First-principles data

* Cs2Sc2UTe6 [C2/m]: r2SCAN+rVV10 shifted to the HSE06 gap refractive index at 589 nm normal to the ab plane 2.48, refractive index at 589 nm for light polarized at 31° to a 2.78, refractive index at 589 nm for light polarized at 31° to b 2.96
* AcSbOS$_2$ [P4/nmm]: r2SCAN+rVV10 shifted to the HSE06 gap real part of the complex refractive index at 589 nm 2.61
* UY$_2$K$_3$Se$_6$ [C2/m]: r2SCAN+rVV10 shifted to the HSE06 gap refractive index for 589 nm light polarised parallel to the b-axis 2.08, refractive index at 589 nm for light polarized at 3° to a 2.08, refractive index at 589 nm for light polarized nearly perpendicular to the ab plane 2.18
* CrInF$_3$ [C2/m]: r2SCAN+U+rVV10 shifted to the HSE06 gap real part of the complex refractive index at 589 nm 2.31
* RbFrAs$_3$ [Fmmm]: r2SCAN+rVV10 shifted to the HSE06 gap real part of the complex refractive index at 589 nm 1.51
* ZnCu$_3$F$_8$ [P1]: r2SCAN shifted to the HSE06 gap refractive index at 589 nm for light polarized at 29° to b 1.50, refractive index at 589 nm for light polarized at 47° to a 1.60, refractive index at 589 nm at 40° to the c axis 1.62
* Na3Mg2IrO6 [C2/m]: r2SCAN shifted to the HSE06 gap real part of the complex refractive index at 589 nm 1.02
* ordered Na$_{0.5}$Li$_{0.5}$CeS$_2$ [Imma]: r2SCAN shifted to the HSE06 gap real part of the refractive index for E ∥ a at 589 nm 2.20, refractive index for 589 nm light polarised parallel to the b-axis 2.19, n (E ∥ c, λ = 589 nm) 2.20
* FeI$_2$ [C2/m]: r2SCAN+U+rVV10 shifted to the HSE06 gap refractive index at 589 nm at 16° to the c axis 2.27, refractive index for 589 nm light polarised parallel to the b-axis 2.35, refractive index at 589 nm for light polarized at 17° to a 2.45
* Ce$_5$Li$_5$Si$_4$N$_{12}$ [P$\bar{4}$b2]: r2SCAN shifted to the HSE06 gap ordinary index n$_o$ at 589 nm (E ⊥ c) 2.45, n (E ∥ c, λ = 589 nm) 2.39
* BaPbOsO6 [P312]: r2SCAN shifted to the HSE06 gap real part of the complex refractive index at 589 nm 0.96
* Fe$_2$Ag$_5$F$_{12}$ [C2/m]: r2SCAN+U shifted to the HSE06 gap real part of the complex refractive index at 589 nm 1.80
* TcAg$_2$Br$_4$F$_2$ [P$\bar{1}$]: r2SCAN+rVV10 shifted to the HSE06 gap refractive index at 589 nm for light polarized at 51° to b 2.14, refractive index n for 589 nm light polarised nearly normal to the b–c plane 2.53, refractive index at 589 nm at 36° to the c axis 2.54
* C$_{18}$H$_{10}$O$_4$ [P$\bar{1}$]: r2SCAN+rVV10 shifted to the HSE06 gap real part of the complex refractive index at 589 nm 3.10
* NiSnOS [P-1]: r2SCAN shifted to the HSE06 gap refractive index at 589 nm for light polarized at 20° to a 3.94, index of refraction at 589 nm for light polarized almost perpendicular to the ac-plane 4.27, refractive index at 589 nm at 19° to the c axis 4.87
* AuRb$_2$Br$_5$ [I4mm]: r2SCAN+rVV10 shifted to the HSE06 gap real part of the complex refractive index at 589 nm 1.53
* KCoSe$_2$O$_8$ [C2/m]: r2SCAN+U shifted to the HSE06 gap real part of the complex refractive index at 589 nm 1.92
* KO$_8$ [P1]: r2SCAN+rVV10 shifted to the HSE06 gap real part of the complex refractive index at 589 nm 1.03
* C14H18N2S6 [P-1]: r2SCAN+rVV10 shifted to the HSE06 gap real part of the complex refractive index at 589 nm 3.06
* Cu2NiTaO6 [P1]: r2SCAN+U shifted to the HSE06 gap real part of the complex refractive index at 589 nm 2.86
* Sr2VMoO6 [Cmme]: r2SCAN+U shifted to the HSE06 gap real part of the complex refractive index at 589 nm 1.40
* AgBrCl6 [P-1]: r2SCAN+rVV10 shifted to the HSE06 gap real part of the complex refractive index at 589 nm 2.48
* Co$_3$Rb$_6$Cl$_{14}$ [P1]: r2SCAN+U+rVV10 shifted to the HSE06 gap refractive index n for 589 nm light polarised nearly normal to the b–c plane 1.84, refractive index at 589 nm at 9° to the c axis 1.89, refractive index at 589 nm for light polarized at 22° to b 1.94
* C$_{28}$H$_{26}$Si$_2$ [P$\bar{1}$]: r2SCAN+rVV10 shifted to the HSE06 gap real part of the complex refractive index at 589 nm 1.23